First-principles data

* rhombohedral Pt₂CuAl₄ [R-3m, no. 166]: vdW-DF electronic DOS in a window of about ±0.2 eV centered on the Fermi energy 0.307 states/eV per atom
* PdTeO3 [P21/m], +1% biaxial strain in the (001) plane: evGW0@PBEsol calculated smallest valence-to-conduction band gap at the same k-point 2.080 eV, median optical excitation energy 6.566 eV
* CaAg6Ge2 [P4/mmm]: MACE-MPA-0 (machine-learned potential) K_0 68 GPa
* FeWO4Cl [Pmmn], spins up-up-down-down: rMS-RPBEl total magnetic moment per atom 0.00 μB/atom
* Sn2Si5C6Ge [R3m], at 2.5 GPa: r2SCAN electronic DOS in a window of about ±0.4 eV centered on the Fermi energy 0.090 states/eV per atom
* monoclinic FeCoB₂ [P2₁/m, no. 11], P21/m-ordered, unlike-pair fraction 60%: PBEsol density 7.439 g/cc, average nearest-neighbour interatomic distance 1.966 Å
* Pd3Zn8 [C2/m]: HISS average volume per atom 14.2 Å^3/atom
* orthorhombic BaCuPb₂ [Cmcm, no. 63]: PET-OMat-S (machine-learned potential) (remark: without LO-TO splitting) maximum zone-center phonon frequency (no LO-TO splitting) 141 cm-1